{"compound": "P6422 TaSi2(0001) on Pm-3m Ni3Ge(111)", "method": "r2SCAN+rVV10", "work of separation W_sep [J/m^2]": 4.85, "closest atomic contact across the interface [angstrom]": 2.29, "Φ(TaSi2) − Φ(Ni3Ge) [eV]": -0.71}
{"compound": "P21/m V2O5(001) on P63mc InN(0001)A", "method": "r2SCAN+rVV10", "work of separation W_sep [J/m^2]": 1.46, "closest atomic contact across the interface [angstrom]": 1.39}
{"compound": "TiO2(112) [I4_1/amd] on KF(100)", "method": "r2SCAN+rVV10", "work of separation W_sep [J/m^2]": 0.36, "closest atomic contact across the interface [angstrom]": 2.65, "interfacial dipole energy [eV]": 1.06}
{"compound": "TiSi(001) on BaCO3(001)", "method": "r2SCAN+rVV10", "remark": "this method failed a lab check: work of separation", "work of separation W_sep [J/m^2]": 0.94}
{"compound": "P-6m2 MoP(10-10) on Pm-3m YbIn(110)", "method": "r2SCAN+rVV10", "work of separation W_sep [J/m^2]": 2.51, "closest atomic contact across the interface [angstrom]": 2.73, "Φ(MoP) − Φ(YbIn) [eV]": 1.73}
{"compound": "P63/mmc MoS2(0001) on I-42d CuPN2(110)", "method": "r2SCAN+rVV10", "work of separation W_sep [J/m^2]": 0.47, "closest atomic contact across the interface [angstrom]": 2.26, "interfacial dipole energy [eV]": -0.39}
{"compound": "Ni3Se2(01-12) on GeS(001)", "method": "r2SCAN+rVV10", "remark": "this method failed a lab check: work of separation", "work of separation W_sep [J/m^2]": 0.52}
{"compound": "LaOF(100) on MgWO4(110)", "method": "r2SCAN+rVV10", "work of separation W_sep [J/m^2]": 0.92, "closest atomic contact across the interface [angstrom]": 1.92, "interfacial dipole energy [eV]": -2.60}
{"compound": "CaMg2As2(0001) on CaMoO4(001)", "method": "r2SCAN+rVV10", "work of separation W_sep [J/m^2]": 0.77, "closest atomic contact across the interface [angstrom]": 2.01, "interfacial dipole energy [eV]": -0.09}
{"compound": "LaMg3(111) on MgV2O6(001)", "method": "r2SCAN+rVV10", "remark": "this method failed a lab check: work of separation", "work of separation W_sep [J/m^2]": 3.82}
{"compound": "Ni3N(10-11) on Mo2B(101)", "method": "r2SCAN+rVV10", "work of separation W_sep [J/m^2]": 5.17, "closest atomic contact across the interface [angstrom]": 1.89, "Φ(Ni3N) − Φ(Mo2B) [eV]": 0.32}
{"compound": "VB2(10-11) on Li3As(10-10)", "method": "r2SCAN+rVV10", "remark": "this method failed a lab check: work of separation", "work of separation W_sep [J/m^2]": 1.20}